Calculated properties

bare Ir(111) surface, surface Ir atom (bonded to 9 Ir, and to W of the adsorbate; 0.1 Å above the adsorbate-free surface's top heavy atom) beside intact adsorbed W(NtBu)2(NMe2)2, at a coverage of 0.63/nm²
functional: r2SCAN ΔSCF on r2SCAN+rVV10 geometries
remark: its lab check passed, but had no case like this
Ir 4f7/2 BE (vs. EF, one-point calibration to experiment): 60.37 eV
EB(Ir 4f7/2) − EB(substrate Ir 4f7/2): -0.44 eV
initial-state component of the Ir 4f7/2 binding energy shift with respect to the substrate line: -0.57 eV
final-state (screening) contribution to the Ir 4f7/2 binding energy shift from the substrate line: 0.13 eV